First-principles data

We ran DD-PBE0 on HSE06 geometries on a defect pair of As at the Si position and interstitial O in 4H-silicon carbide (4H polytype, charge 0, spin 1/2, on the quasi-cubic site of Si, about C1 symmetry, nucleus: C with 4 Si at 1.86 to 1.88 Å, 1.86 Å from the atom with the most spin) (remark: this charge is never the stable one; probably depends on the cell's size; rough, as it's sensitive to the k-mesh) and found that its ¹³C Fermi contact term a is 46.2 MHz and its axial component b of the carbon-13 hyperfine tensor (A∥ = a + 2b) is 0.23 MHz.